DFT results

compound; case; theory; remark; result
amorphous indium gallium zinc oxide with an atomic ratio of In:Ga:Zn = 2:1:2; "O atom (of a hydroxyl; neighbours Zn at 2.11 Å (which has 4 O), In at 2.28 Å (5 O), In at 2.48 Å (5 O); H at 0.982 Å; 0.98 Å from the defect) at interstitial H (charge +1; as a hydroxyl; nearest metals In at 2.5 Å, Zn at 2.7 Å, In at 2.8 Å, Ga at 2.9 Å and In at 3.1 Å)"; r2SCAN ΔSCF; "a learned potential made the glass; without the cell's charged background, about 0.2 eV higher per unit of positive charge"; O 1s BE shift vs. mean O BE of the defect-free film 1.18 eV
amorphous indium gallium zinc oxide with an atomic ratio of In:Ga:Zn = 5:1:3; "O atom (neighbours Ga at 1.87 Å (which has 5 O), In at 2.06 Å (5 O), In at 2.12 Å (5 O); 2.68 Å from the defect) at an O vacancy holding two H (charge 0; as two H on metals; the missing O was bonded to 3 In and 1 Zn; nearest metals In at 1.9 Å, In at 2.5 Å, In at 2.5 Å, Zn at 2.6 Å and In at 3.6 Å)"; r2SCAN ΔSCF; "not checked against measurements; a learned potential made the glass"; O 1s BE shift vs. mean O BE of the defect-free film -0.93 eV
amorphous Al2O3 between Mo(110) electrodes with 6.2 more O per nm²; "O atom (bonded to 3 Al at 1.72 to 1.82 Å; 2.4 Å from the defect's centre; 3.5 Å into the amorphous Al2O3 from the electrode's outer plane) at an O vacancy (3.9 Å into the amorphous Al2O3 from the electrode's outer plane) in a stack"; r2SCAN ΔSCF; "atoms' shifts narrowly missed their lab check; one small model of the interface; the stack has a lower, rebuilt form; includes a wider rearrangement of the stack"; defect-induced shift in the O 1s binding energy of the same atom 0.96 eV
CoSi2(111) (bare, Si-Co-Si termination); O atom (bonded to N, and to Si of the surface) of intact adsorbed NO, θ = 0.91 nm⁻²; PBEsol ΔSCF on r2SCAN+rVV10 geometries; not checked against measurements; O 1s chemical shift from oxygen bonded to 2 H in the free H2O molecule, vacuum-referenced by adding the adsorbate-free surface's work function -3.35 eV
SiO2-on-silicon system with (111) substrate orientation; "O atom (bonded to 2 Si at 1.60 to 1.75 Å with an angle of 116°; 2.3 Å from the defect's centre; 1.0 Å into the amorphous SiO2 from the interface) at interstitial H (charge -1; 0.6 Å into the amorphous SiO2 from the interface) in a stack"; PBEsol ΔSCF on HSE06 geometries; "atoms' shifts narrowly missed their lab check; one small model of the interface"; "ΔBE(O 1s) vs. the interior mean of defect-free amorphous SiO2 -2.30 eV; O 1s ΔBE (initial-state part, ref. mean BE inside a-SiO2 without the defect) -1.02 eV; O 1s binding energy shift arising from final-state effects, relative to the average line inside the amorphous SiO2 in the absence of the defect -1.28 eV"
HfO2/SiO2 on Si(001); "O atom (bonded to 2 Si at 1.62 to 1.69 Å with an angle of 140°; 3.4 Å from the defect's centre; 1.0 Å into the amorphous SiO2 from the Si/SiO2 interface at the channel's upper face) at a Si dangling bond (backed by three Si) (charge -1; 0.2 Å into the Si from the Si/SiO2 interface at the channel's upper face) in a stack"; HSE06 ΔSCF; "atoms' shifts narrowly missed their lab check; one small model of the interface"; O 1s XPS peak shift on the binding-energy scale, measured from the mean position inside the defect-free amorphous SiO2 covering the top of the channel -1.20 eV
bare rutile SnO2(110); "O atom (in ClMoO2; bonded to Mo) of the adsorbed product of the step MoO2Cl2 → MoO2Cl* + Cl*, coverage 0.78 per nm²"; PBEsol ΔSCF on r2SCAN+rVV10 geometries; "not checked against measurements; the product may have lower forms; less sure, as electrons probably drifted into a level that the hole pulls down"; O 1s binding energy shift relative to O bonded to Mo in gas-phase MoO2Cl2 -1.04 eV
amorphous In-Zn-O with In:Zn = 5:1; O atom (neighbours In at 2.08 Å (which has 5 O), In at 2.11 Å (5 O), In at 2.27 Å (6 O), In at 2.27 Å (5 O)), undefected host, quenched structure no. 2; LAK ΔSCF on r2SCAN geometries; "not checked against measurements; a learned potential made the glass"; O 1s BE shift vs. mean O BE of the defect-free film 0.49 eV
am-Al2O3 with a surface OH concentration of 7.2 per nm²; "O atom (in C2F3O2; bonded to C, and to Al of the surface) of reacted CF3COOH (split into C2F3O2 (on Al) and H (on O)), θ = 0.90 nm⁻²"; r2SCAN ΔSCF on r2SCAN+rVV10 geometries; "not checked against measurements; one small patch, and a learned potential made the glass; the surface is metastable, as it has a lower form; other products may be lower"; "O 1s binding energy shift relative to O bonded to C in gas-phase CF3COOH -1.54 eV; O 1s BE shift, initial-state part (reference: O bonded to C in gas-phase CF3COOH) -0.33 eV; final-state contribution to the O 1s core-level shift relative to O bonded to C in gas-phase CF3COOH -1.21 eV"
clean NiSi(010) surface (indexed in Pnma with b as the shortest axis); O atom (bonded to 2 H, and to Si of the surface) of intact adsorbed H2O, θ = 0.89 nm⁻²; PBEsol ΔSCF on r2SCAN+rVV10 geometries; "not checked against measurements; the thin slab distorts; the surface is metastable, as it has a lower form"; O 1s chemical shift from oxygen bonded to 2 H in the free H2O molecule, vacuum-referenced by adding the adsorbate-free surface's work function -0.99 eV
(101) surface of α-cristobalite SiO2 with a single-silanol density of 4.9 nm⁻²; "O atom (in C4H10AlO4; bonded to C and O; accepting an H bond from O) of the adsorbed product of the step O-AlMe(OiPr)* + O3 → O-Al(OiPr)(OOOMe)* (earlier: AlMe2(OiPr) monomer binds at O-H and loses Me as CH4), θ = 0.61 nm⁻²"; PBEsol ΔSCF on r2SCAN+rVV10 geometries; "not checked against measurements; the product may have lower forms; less sure, as electrons probably drifted into a level that the hole pulls down"; O 1s BE shift (reference: O attached to O in O3 vapor) -2.07 eV
In2O3 in the amorphous state; "O atom (of a hydroxyl; neighbours In at 2.14 Å (which has 6 O), In at 2.17 Å (6 O), In at 2.20 Å (5 O); H at 1.044 Å; 1.04 Å from the defect) at interstitial H (charge +1; as a hydroxyl; nearest metals In at 2.5 Å, In at 2.6 Å, In at 2.7 Å, In at 2.7 Å and In at 2.7 Å)"; r2SCAN ΔSCF; "a learned potential made the glass; without the cell's charged background, about 0.2 eV higher per unit of positive charge"; O 1s BE shift vs. mean O BE of the defect-free film 1.03 eV